Computed values

According to r2SCAN+D3(BJ), the Ag1 Sc1 Se2 (100) surface (P2$_{1}$2$_{1}$2$_{1}$) (7.9-Å-thick slab) has an electron affinity of 3.96 eV.
At the r2SCAN+D3(BJ) level, the In1 P1 (001) surface (P4$_{2}$/mnm) (14.6-Å-thick slab) shows an electron affinity of 4.19 eV. Measurements on In1 P1 (F-43m) find an electron affinity of 4.4 eV (300 K).
According to r2SCAN+D3(BJ), the (11-20) surface of Y2CF2 (P-3m1) (9.1 Å film) has an electron affinity of 1.82 eV.
According to HISS, the (11-20) surface of In3AlO6 (P-6m2) (6.8 Å film) has an electron affinity of 4.03 eV.
According to optB86b-vdW, the Fr1 Pb1 Sb1 (110) surface (C2/m) (8.6-Å-thick slab) has an electron affinity of 3.22 eV.
According to r2SCAN meta-GGA, the Cl6 Pu1 Rb2 (10$\bar{1}$0) surface (P$\bar{3}$m1) (18.8-Å-thick slab) has an electron affinity of 4.91 eV.
At the DFT (PBEsol) level, the Cd1 Te1 (001) surface (Pnma) (15.3-Å-thick slab) shows an electron affinity of 4.27 eV. Measurements on Cd1 Te1 (zinc blende, F-43m) find an electron affinity of 4.3 eV.
At the HSEsol level, a two-dimensional structure of As2 Ca1 Ge2 (R$\bar{3}$m) (layer count 3) shows an electron affinity of 3.72 eV.
At the DFT (PBEsol) level, a two-dimensional structure of F8 Mg1 O2 V2 shows an electron affinity of 6.34 eV.
At the DFT-LDA level, the (010) surface of PbSnSSe (Cm) (18.8 Å film) shows an electron affinity of 4.05 eV.
At the r2SCAN meta-GGA level, the Ga2 In2 S3 Se3 (100) surface (C2) (19.0-Å-thick slab) shows an electron affinity of 5.34 eV.
According to r2SCAN meta-GGA, a two-dimensional structure of Hf1 Se1 Te1 (C2/m) (layer number N = 1) has an electron affinity of 4.80 eV.
According to r2SCAN+SOC, the (11-20) surface of Cd2HgSSe2 (P3m1) (4.3 Å film) has an electron affinity of 3.87 eV.
At the HISS level, Bi substituting for S in a sheet of GdSI (1 in 12) (remark: doubtful) shows an electron affinity of 5.05 eV.
At the DFT (PBEsol) level, the ordered Mg$_{0.75}$Zn$_{0.25}$O (010) surface (Cm) (4.9-Å-thick slab) shows an electron affinity of 3.03 eV.
At the DFT (PBEsol) level, the Ge1 Li2 Ra1 Se4 (100) surface (I$\bar{4}$2m) (7.0-Å-thick slab) shows an electron affinity of 3.77 eV.